Calculated properties

compound; space group; system; theory; adsorption energy of S by RPBE [eV]
(100) CoPd2Te2 surface; #72; slab: large; RPBE; -2.298